Calculated properties

## amorphous indium zinc oxide with an atomic In:Zn ratio of 1:1, O atom (bonded to 2 In and 2 Zn at 2.03 to 2.21 Å), quenched structure 1, no defects
HSE06 on r2SCAN geometries results
remark: such values missed their lab check; a learned potential made the glass
oxygen-17 quadrupolar coupling C_Q: 2.36 MHz